Simulation summary

At the DFT (r2SCAN) level, BaB2S4 (Cc) (remark: signs depend on the cell's orientation) shows a piezoelectric constant d11 of 5.0 pC/N, a piezoelectric constant d12 of -9.3 pC/N, a piezoelectric constant d13 of 6.0 pC/N, a piezoelectric constant d15 of 15.3 pC/N, a piezoelectric constant d24 of -4.1 pC/N and a piezoelectric constant d26 of -16.9 pC/N.